Calculated properties

Compound & Space group & Method & DOS near E_F (about ±0.2 eV) [states/eV per atom] & Fermi-surface average of v_F [10⁵ m/s] \\
\hline
CGePb₂ & R3m & GGA-PBEsol & 0.252 & 5.687 \\